Simulation summary

Within DFT (r2SCAN), La₂YScO₆ (P2₁/c) is found to have a mean electron effective mass of 1.90 m_e.
Within DFT (r2SCAN), BaRhPdSn₂ (P4/nmm) is found to have a field gradient Vzz (Ba) of -0.73 ×10²¹ V/m², a field gradient's asymmetry (Ba) of 0.00, a quadrupole coupling size (Ba) of 4.17 MHz, a highest NQR line (Ba) of 2.09 MHz, a field gradient Vzz (Rh) of -0.52 ×10²¹ V/m² and a field gradient's asymmetry (Rh) of 0.00.